First-principles data

When Sc2O(101) surface (I41/amd) (11.9 Å film) is calculated with SCAN+rVV10, the mean density of states in a window of roughly ±0.2 eV centred on EF is 0.825 states/eV per atom. When a (001) film of CuAg4 (about 11 Å thick ({103} on the underlying tetragonal axes), with Pd for the outermost Ag) is calculated with HSE06, the mean density of states in a window of roughly ±0.2 eV centred on EF is 0.206 states/eV per atom.